## RaCd2Sb2 [Pnma], temperature: 300
Boltzmann equation in PET-MAD, on a structure that the potential relaxed and DFT didn't results
mean lattice thermal conductivity κ_L at 300 K (BTE, machine learning potential): 0.63 W m-1 K-1
highest principal lattice thermal conductivity at 300 K from the Peierls–Boltzmann equation with a machine-learned force field: 0.84 W m-1 K-1
lowest directional lattice thermal conductivity at 300 K from the Boltzmann transport equation with a machine-learning interatomic potential: 0.53 W m-1 K-1
κ_L,max/κ_L,min at 300 K (MLIP, BTE): 1.59
isotopically pure mean κ_L at 300 K (MLIP, BTE): 0.63 W m-1 K-1
average fractional linewidth Γ/ω at T = 300 K from the phonon BTE with an ML potential: 3.76 %

## GaAl3As4 [P-43m], temperature: 300
Boltzmann equation in PET-MAD, on a structure that the potential relaxed and DFT didn't results
mean lattice thermal conductivity κ_L at 300 K (BTE, machine learning potential): 44.16 W m-1 K-1
highest principal lattice thermal conductivity at 300 K from the Peierls–Boltzmann equation with a machine-learned force field: 44.16 W m-1 K-1
lowest directional lattice thermal conductivity at 300 K from the Boltzmann transport equation with a machine-learning interatomic potential: 44.16 W m-1 K-1
κ_L,max/κ_L,min at 300 K (MLIP, BTE): 1.00
isotopically pure mean κ_L at 300 K (MLIP, BTE): 44.81 W m-1 K-1
average fractional linewidth Γ/ω at T = 300 K from the phonon BTE with an ML potential: 0.40 %

## Pt3SnO8 [P2_1/c], temperature: 300
Boltzmann equation in PET-MAD, on a structure that the potential relaxed and DFT didn't results
mean lattice thermal conductivity κ_L at 300 K (BTE, machine learning potential): 24.87 W m-1 K-1
highest principal lattice thermal conductivity at 300 K from the Peierls–Boltzmann equation with a machine-learned force field: 30.02 W m-1 K-1
lowest directional lattice thermal conductivity at 300 K from the Boltzmann transport equation with a machine-learning interatomic potential: 21.14 W m-1 K-1
κ_L,max/κ_L,min at 300 K (MLIP, BTE): 1.42
isotopically pure mean κ_L at 300 K (MLIP, BTE): 25.20 W m-1 K-1
average fractional linewidth Γ/ω at T = 300 K from the phonon BTE with an ML potential: 0.63 %

## Ni6O7 [P-3m1], temperature: 300
Boltzmann equation in PET-OMat, on a structure that the potential relaxed and DFT didn't results
mean lattice thermal conductivity κ_L at 300 K (BTE, machine learning potential): 19.44 W m-1 K-1
highest principal lattice thermal conductivity at 300 K from the Peierls–Boltzmann equation with a machine-learned force field: 19.81 W m-1 K-1
lowest directional lattice thermal conductivity at 300 K from the Boltzmann transport equation with a machine-learning interatomic potential: 19.26 W m-1 K-1
κ_L,max/κ_L,min at 300 K (MLIP, BTE): 1.03
isotopically pure mean κ_L at 300 K (MLIP, BTE): 19.94 W m-1 K-1
average fractional linewidth Γ/ω at T = 300 K from the phonon BTE with an ML potential: 1.98 %

## HgZnTe2 [R3m], temperature: 300
Boltzmann equation in PET-MAD, on a structure that the potential relaxed and DFT didn't results
mean lattice thermal conductivity κ_L at 300 K (BTE, machine learning potential): 2.11 W m-1 K-1
highest principal lattice thermal conductivity at 300 K from the Peierls–Boltzmann equation with a machine-learned force field: 2.35 W m-1 K-1
lowest directional lattice thermal conductivity at 300 K from the Boltzmann transport equation with a machine-learning interatomic potential: 1.62 W m-1 K-1
κ_L,max/κ_L,min at 300 K (MLIP, BTE): 1.45
isotopically pure mean κ_L at 300 K (MLIP, BTE): 2.13 W m-1 K-1
average fractional linewidth Γ/ω at T = 300 K from the phonon BTE with an ML potential: 3.69 %

## Rb2KInBi2 [Ibam], temperature: 300
Boltzmann equation in PET-MAD, on a structure that the potential relaxed and DFT didn't results
mean lattice thermal conductivity κ_L at 300 K (BTE, machine learning potential): 0.53 W m-1 K-1
highest principal lattice thermal conductivity at 300 K from the Peierls–Boltzmann equation with a machine-learned force field: 0.75 W m-1 K-1
lowest directional lattice thermal conductivity at 300 K from the Boltzmann transport equation with a machine-learning interatomic potential: 0.36 W m-1 K-1
κ_L,max/κ_L,min at 300 K (MLIP, BTE): 2.07
isotopically pure mean κ_L at 300 K (MLIP, BTE): 0.53 W m-1 K-1
average fractional linewidth Γ/ω at T = 300 K from the phonon BTE with an ML potential: 3.20 %

## MgS [Fm-3m], temperature: 300
Boltzmann equation in PET-MAD, on a structure that the potential relaxed and DFT didn't results
mean lattice thermal conductivity κ_L at 300 K (BTE, machine learning potential): 17.85 W m-1 K-1
highest principal lattice thermal conductivity at 300 K from the Peierls–Boltzmann equation with a machine-learned force field: 17.85 W m-1 K-1
lowest directional lattice thermal conductivity at 300 K from the Boltzmann transport equation with a machine-learning interatomic potential: 17.85 W m-1 K-1
κ_L,max/κ_L,min at 300 K (MLIP, BTE): 1.00
isotopically pure mean κ_L at 300 K (MLIP, BTE): 18.81 W m-1 K-1
average fractional linewidth Γ/ω at T = 300 K from the phonon BTE with an ML potential: 1.31 %

## LiScPt2Be8 [R3m], temperature: 300
Boltzmann equation in PET-MAD, on a structure that the potential relaxed and DFT didn't results
mean lattice thermal conductivity κ_L at 300 K (BTE, machine learning potential): 8.81 W m-1 K-1
highest principal lattice thermal conductivity at 300 K from the Peierls–Boltzmann equation with a machine-learned force field: 9.48 W m-1 K-1
lowest directional lattice thermal conductivity at 300 K from the Boltzmann transport equation with a machine-learning interatomic potential: 7.46 W m-1 K-1
κ_L,max/κ_L,min at 300 K (MLIP, BTE): 1.27
isotopically pure mean κ_L at 300 K (MLIP, BTE): 8.89 W m-1 K-1
average fractional linewidth Γ/ω at T = 300 K from the phonon BTE with an ML potential: 1.13 %

## ZrSiO4 [I41/amd], temperature: 300
Boltzmann equation in PET-MAD, on a structure that the potential relaxed and DFT didn't results
mean lattice thermal conductivity κ_L at 300 K (BTE, machine learning potential): 23.39 W m-1 K-1
highest principal lattice thermal conductivity at 300 K from the Peierls–Boltzmann equation with a machine-learned force field: 29.70 W m-1 K-1
lowest directional lattice thermal conductivity at 300 K from the Boltzmann transport equation with a machine-learning interatomic potential: 20.23 W m-1 K-1
κ_L,max/κ_L,min at 300 K (MLIP, BTE): 1.47
isotopically pure mean κ_L at 300 K (MLIP, BTE): 23.94 W m-1 K-1
average fractional linewidth Γ/ω at T = 300 K from the phonon BTE with an ML potential: 0.80 %
lab value: thermal conductivity = 5.02 W/(m K) (zircon, ceramic, 298 K)

## AlIrMo3O8 [P6_3mc], temperature: 300
Boltzmann equation in PET-MAD, on a structure that the potential relaxed and DFT didn't results
mean lattice thermal conductivity κ_L at 300 K (BTE, machine learning potential): 17.43 W m-1 K-1
highest principal lattice thermal conductivity at 300 K from the Peierls–Boltzmann equation with a machine-learned force field: 19.32 W m-1 K-1
lowest directional lattice thermal conductivity at 300 K from the Boltzmann transport equation with a machine-learning interatomic potential: 13.67 W m-1 K-1
κ_L,max/κ_L,min at 300 K (MLIP, BTE): 1.41
isotopically pure mean κ_L at 300 K (MLIP, BTE): 17.91 W m-1 K-1
average fractional linewidth Γ/ω at T = 300 K from the phonon BTE with an ML potential: 0.78 %

## NaLiCuAsSe2S2 [C2], temperature: 300
Boltzmann equation in PET-MAD, on a structure that the potential relaxed and DFT didn't results
mean lattice thermal conductivity κ_L at 300 K (BTE, machine learning potential): 1.50 W m-1 K-1
highest principal lattice thermal conductivity at 300 K from the Peierls–Boltzmann equation with a machine-learned force field: 1.87 W m-1 K-1
lowest directional lattice thermal conductivity at 300 K from the Boltzmann transport equation with a machine-learning interatomic potential: 1.20 W m-1 K-1
κ_L,max/κ_L,min at 300 K (MLIP, BTE): 1.56
isotopically pure mean κ_L at 300 K (MLIP, BTE): 1.51 W m-1 K-1
average fractional linewidth Γ/ω at T = 300 K from the phonon BTE with an ML potential: 4.43 %

## Li2O [Fm-3m], temperature: 300, grain: 20
Boltzmann equation in PET-OMat, on a structure that the potential relaxed and DFT didn't results
mean lattice thermal conductivity κ_L at 300 K (BTE, machine learning potential): 19.89 W m-1 K-1
highest principal lattice thermal conductivity at 300 K from the Peierls–Boltzmann equation with a machine-learned force field: 19.89 W m-1 K-1
lowest directional lattice thermal conductivity at 300 K from the Boltzmann transport equation with a machine-learning interatomic potential: 19.89 W m-1 K-1
κ_L,max/κ_L,min at 300 K (MLIP, BTE): 1.00
isotopically pure mean κ_L at 300 K (MLIP, BTE): 20.57 W m-1 K-1
average fractional linewidth Γ/ω at T = 300 K from the phonon BTE with an ML potential: 2.20 %

## CsSb [P2_12_12_1], temperature: 300
Boltzmann equation in PET-MAD, on a structure that the potential relaxed and DFT didn't results
mean lattice thermal conductivity κ_L at 300 K (BTE, machine learning potential): 0.26 W m-1 K-1
highest principal lattice thermal conductivity at 300 K from the Peierls–Boltzmann equation with a machine-learned force field: 0.37 W m-1 K-1
lowest directional lattice thermal conductivity at 300 K from the Boltzmann transport equation with a machine-learning interatomic potential: 0.17 W m-1 K-1
κ_L,max/κ_L,min at 300 K (MLIP, BTE): 2.18
isotopically pure mean κ_L at 300 K (MLIP, BTE): 0.26 W m-1 K-1
average fractional linewidth Γ/ω at T = 300 K from the phonon BTE with an ML potential: 4.80 %

## Mg2VO3 [P-3m1], temperature: 300
Boltzmann equation in PET-OMat, on a structure that the potential relaxed and DFT didn't results
mean lattice thermal conductivity κ_L at 300 K (BTE, machine learning potential): 19.32 W m-1 K-1
highest principal lattice thermal conductivity at 300 K from the Peierls–Boltzmann equation with a machine-learned force field: 21.36 W m-1 K-1
lowest directional lattice thermal conductivity at 300 K from the Boltzmann transport equation with a machine-learning interatomic potential: 15.25 W m-1 K-1
κ_L,max/κ_L,min at 300 K (MLIP, BTE): 1.40
isotopically pure mean κ_L at 300 K (MLIP, BTE): 20.21 W m-1 K-1
average fractional linewidth Γ/ω at T = 300 K from the phonon BTE with an ML potential: 0.97 %

## MgRh2O4 [Fd-3m], temperature: 300
Boltzmann equation in PET-MAD, on a structure that the potential relaxed and DFT didn't results
mean lattice thermal conductivity κ_L at 300 K (BTE, machine learning potential): 52.53 W m-1 K-1
highest principal lattice thermal conductivity at 300 K from the Peierls–Boltzmann equation with a machine-learned force field: 52.53 W m-1 K-1
lowest directional lattice thermal conductivity at 300 K from the Boltzmann transport equation with a machine-learning interatomic potential: 52.53 W m-1 K-1
κ_L,max/κ_L,min at 300 K (MLIP, BTE): 1.00
isotopically pure mean κ_L at 300 K (MLIP, BTE): 52.80 W m-1 K-1
average fractional linewidth Γ/ω at T = 300 K from the phonon BTE with an ML potential: 0.54 %

## HgGa2SnAs4 [I-42m], temperature: 300, grain: 50
Boltzmann equation in PET-MAD, on a structure that the potential relaxed and DFT didn't results
mean lattice thermal conductivity κ_L at 300 K (BTE, machine learning potential): 5.94 W m-1 K-1
highest principal lattice thermal conductivity at 300 K from the Peierls–Boltzmann equation with a machine-learned force field: 6.32 W m-1 K-1
lowest directional lattice thermal conductivity at 300 K from the Boltzmann transport equation with a machine-learning interatomic potential: 5.19 W m-1 K-1
κ_L,max/κ_L,min at 300 K (MLIP, BTE): 1.22
isotopically pure mean κ_L at 300 K (MLIP, BTE): 6.00 W m-1 K-1
average fractional linewidth Γ/ω at T = 300 K from the phonon BTE with an ML potential: 1.21 %